DFT results

According to MACE-MPA-0 (machine-learned potential), tetragonal Co1 Cu1 Ga2 Sr1 in P4/mmm, tetragonal has a wavenumber of the lowest-lying optical phonon at the Brillouin zone centre (negative if imaginary) of -32.01 cm⁻¹.
According to PBEsol, tetragonal Ba2 O6 Pr1 Ru1 in P4/mmm, tetragonal has a volume per atom of 14.5 Å3/atom.
According to PET-OMat-S (machine-learned potential), tetragonal Ba4 Br10 Sn1 in I4/m, tetragonal has a volume per atom of 38.1 Å3/atom.
At the GFN1-xTB (tight binding) level, monoclinic Al5 As2 Ga1 P4 in Cm, monoclinic shows a wavenumber of the lowest-lying optical phonon at the Brillouin zone centre (negative if imaginary) of 59.31 cm⁻¹.
According to rSCAN, cubic As1 Cr3 in Pm-3n, cubic has a DOS near EF (about ±0.2 eV) of 0.763 states/eV per atom.
At the r2SCAN level, Ru3CoAgAl4 in Fmm2 (+1.2% biaxial strain in the (001) plane) shows a volume per atom of 14.0 Å3/atom.
According to HSE06, orthorhombic tungsten mononitride in Pnma, orthorhombic has a θD from the mean sound velocity of 596.5 K.
At the r2SCAN level, orthorhombic Hf5 In3 in Cmmm, orthorhombic shows a DOS near EF (about ±0.2 eV) of 0.667 states/eV per atom, a Voigt–Reuss–Hill shear modulus of 54.19 GPa, a Hill-averaged Young's modulus of 138.7 GPa, a Hill-averaged Poisson ratio of 0.280, a polycrystalline P-wave velocity of 3.863 km s⁻¹ and a transverse acoustic velocity vT in polycrystalline form of 2.136 km s⁻¹.
At the HSE06+D3 level, Hf2TiS4Se2 in Cm (-0.5% biaxial strain in the (001) plane) shows a calculated energy band gap of 0.92 eV.
According to HSE06, TaRh in Pmma has an E_f of -0.61 eV/atom.
At the HSE06 level, K2AuCuTe2 in C2/m shows a calculated smallest valence-to-conduction band gap at the same k-point of 2.198 eV and a median optical excitation energy of 4.824 eV.
At the PBEsol level, monoclinic Cu3 Ni2 Ru1 in Pm, monoclinic (+2% biaxial strain in (010), no Poisson relaxation) shows a DOS near EF (about ±0.2 eV) of 1.129 states/eV per atom, a strain energy per atom of 13.40 meV atom⁻¹ and a ⟨σ∥⟩ (tension positive) of 8.807 GPa.
At the r2SCAN level, hexagonal Ni5 Sc1 in P6/mmm, hexagonal shows a DOS near EF (about ±0.2 eV) of 0.724 states/eV per atom, a spin polarisation near the Fermi level of -51.10 % and a largest local spin magnetic moment μ_spin of 0.471 Bohr magnetons.
At the MACE-MPA-0 (machine-learned potential) level, trigonal Ag2 Co1 Cu3 Sn6 in P3m1, trigonal (remark: without LO-TO splitting) shows a highest optical phonon frequency at Γ of 194 cm⁻¹.
According to MACE-MPA-0 (machine-learned potential), monoclinic Cu1 La2 O1 P2 in C2/m, monoclinic has a volume per atom of 20.0 Å3/atom.
According to r2SCAN, NbMoCdC in P-3m1 has a volume per atom of 15.2 Å3/atom.